Computed values

- interstitial H near the interface of amorphous Al2O3 on ZnO(11-20), depth of 2.7 Å in amorphous Al2O3 from interface 1, 1 O neighbor(s) in charge state +1, 2 Al neighbor(s) in charge state -1: HISS (remark: one site in one model; one charge is only metastable; not converged with the cell's size; the same calculation in HSE06 missed its lab check) defect transition level (+1/0) above E_V of ZnO 6.99 eV, defect transition level (+1/-1) above E_V of ZnO 4.36 eV